KBaSb (P63/mmc); GW (G0W0 from PBEsol); computed band gap 0.87 eV
ScTi3As2 (I4mm); MS-PBEl; computed band gap 0.00 eV
RhPt2Ni2Al5, (110) film, about 8 Å thick (on the ordered crystal's own axes); HSE06; computed band gap 0.00 eV
Ag2 La3 Zn1 (No. 123), (110) surface, 5.3 Å film; HSE06; computed band gap 0.00 eV
Fr1 Lu1 S2 (No. 166), (11-20) surface, 7.9 Å film; HSE06; computed band gap 3.08 eV
K2 Mo2 O8 Pb1 (No. 166); HSE06; computed band gap 4.64 eV
spinel CdAl2O4; TM; computed band gap 2.78 eV
TaIrAl (P-62m), (10-10) surface, 19.3 Å film; PBEsol; computed band gap 0.00 eV
hexagonal GeO2, (10-11) surface, 3.4 Å film; HISS; computed band gap 3.02 eV [expt.: bulk GeO2 (hexagonal, quartz type, P3121): band gap 6.6 eV]
Cu1 V2 (No. 69); PBEsol; computed band gap 0.00 eV
Ge1 Hf1 Ni1 (No. 186), (11-20) surface, 8.1 Å film; WC; computed band gap 0.00 eV
B1 C3 Sc3, (110)-oriented slab, about 12 Å thick (on the ordered crystal's own axes), with Mg for the outermost Sc; PBEsol; computed band gap 0.00 eV